Within DFT-r2SCAN, VSn2 [P6422] is found to have a lattice constant a of 5.262 Å, a unit-cell parameter c of 7.402 Å, a mass density of 8.092 g/cm^3, an average nearest-neighbor distance of 2.891 Å and a shortest distance between tin and a neighbouring atom of 2.891 Å.

trigonal BaSr₂Ti₃O₉ [#164] (uniaxially strained by +0.8% along [112̄0]) was studied in DFT-r2SCAN, where its lattice constant a equals 5.581 Å, its unit-cell parameter c equals 6.812 Å, its mass density equals 5.398 g/cm^3, its average nearest-neighbor distance equals 2.129 Å, its shortest center-to-vertex distance in the Ba coordination polyhedron equals 2.790 Å and its longest Ba–neighbour distance in the first coordination sphere equals 2.815 Å.

Within DFT-r2SCAN, hexagonal Sc₄GaC₂Pb [#187] is found to have a lattice constant a of 3.359 Å, a unit-cell parameter c of 14.73 Å, a mass density of 5.546 g/cm^3 and an average nearest-neighbor distance of 2.495 Å.

TiMo3Se5Te3 [Cm] (+0.75% biaxial strain in the (100) plane) was studied in r2SCAN+D3(BJ), where its lattice constant a equals 27.66 Å, its lattice constant b equals 3.361 Å, its unit-cell parameter c equals 6.044 Å, its mass density equals 6.728 g/cm^3, its average nearest-neighbor distance equals 2.584 Å and its shortest center-to-vertex distance in the Mo coordination polyhedron equals 2.526 Å.

hexagonal SbCl₅ [#194] was studied in HSE06+D3, where its lattice constant a equals 7.567 Å, its unit-cell parameter c equals 8.052 Å, its mass density equals 2.487 g/cm^3, its average nearest-neighbor distance equals 2.313 Å, its shortest center-to-vertex distance in the Sb coordination polyhedron equals 2.296 Å and its longest Sb–neighbour distance in the first coordination sphere equals 2.346 Å. In experiments on SbCl5 (P63/mmc), a = 7.49, c = 8.01 Å (hexagonal).

triclinic C₄H₁₂F₄O₂Se₂Sn₂ [#2] was studied in HSE06+D3, where its lattice constant a equals 5.848 Å, its lattice constant b equals 7.631 Å, its unit-cell parameter c equals 7.940 Å, its mass density equals 2.933 g/cm^3, its average nearest-neighbor distance equals 1.409 Å and its shortest center-to-vertex distance in the O coordination polyhedron equals 1.712 Å.

Within DFT-r2SCAN, tetragonal Ti₂VPtN [#123] (-1.5% isotropic strain within the (110) plane) is found to have a lattice constant a of 4.119 Å, a unit-cell parameter c of 3.785 Å, a mass density of 9.200 g/cm^3, an average nearest-neighbor distance of 2.140 Å, a shortest center-to-vertex distance in the N coordination polyhedron of 1.893 Å and a longest N–neighbour distance in the first coordination sphere of 2.060 Å.

cubic C₄H₁₂Br₄FeP [#216] (at a pressure of 1 GPa) was studied in r2SCAN+D3(BJ), where its lattice constant a equals 10.68 Å, its mass density equals 2.545 g/cm^3, its average nearest-neighbor distance equals 1.403 Å, its shortest center-to-vertex distance in the Fe coordination polyhedron equals 2.333 Å, its longest Fe–neighbour distance in the first coordination sphere equals 2.333 Å and its ΔV/V0 equals -8.467 %.

Within r2SCAN+D3(BJ), trigonal Sn₄S₅Te₃ [#156] is found to have a lattice constant a of 3.819 Å, a unit-cell parameter c of 24.96 Å, a mass density of 5.359 g/cm^3, an average nearest-neighbor distance of 2.706 Å, a shortest center-to-vertex distance in the Sn coordination polyhedron of 2.610 Å and a longest Sn–neighbour distance in the first coordination sphere of 2.894 Å.

Within r2SCAN+D3(BJ), TiMo3S4Se4 [P3m1] is found to have a lattice constant a of 3.272 Å, a unit-cell parameter c of 25.22 Å, a mass density of 5.540 g/cm^3 and an average nearest-neighbor distance of 2.449 Å.

Within DFT-r2SCAN, HfNiGe2 [Pmn21] (-1.5% biaxial strain in the (100) plane) is found to have a lattice constant a of 3.923 Å, a lattice constant b of 5.978 Å, a unit-cell parameter c of 5.357 Å, a mass density of 10.11 g/cm^3, an average nearest-neighbor distance of 2.466 Å and a shortest center-to-vertex distance in the Ge coordination polyhedron of 2.399 Å.

Sc2MnNi3 [Cmmm] (+0.8% uniaxial strain along [001]) was studied in DFT-PBEsol, where its lattice constant a equals 4.133 Å, its lattice constant b equals 12.61 Å, its unit-cell parameter c equals 3.213 Å, its mass density equals 6.364 g/cm^3, its average nearest-neighbor distance equals 2.561 Å and its shortest center-to-vertex distance in the Ni coordination polyhedron equals 2.521 Å.